First-principles data

## oxygen adatom on oxygen-precovered iridium (211) (9.1 × 10¹⁴ preadsorbed atoms/cm²), simulation cell of 1.09 nm² in the surface plane
rev-vdW-DF2 results
remark: the layer rearranges into a higher form than its reference, and a lower one may exist; the layer has a lower arrangement that the search missed; the search may have missed a lower arrangement of the layer
minimum adsorbate–surface O–Ir distance: 1.93 angstrom